- CaY2Cu2 (P4/mbm): DFT (r2SCAN) unscreened intraband plasma energy 2.59 eV, minimum unscreened plasma energy over polarizations 2.39 eV, lowest plasmon frequency 12.02 eV, plasmonic quality factor −ε<sub>1</sub>/ε<sub>2</sub> at 633 nm 0.92, solar absorptivity of the opaque material 36 %, daylight transmission at 10 nm thickness 45 %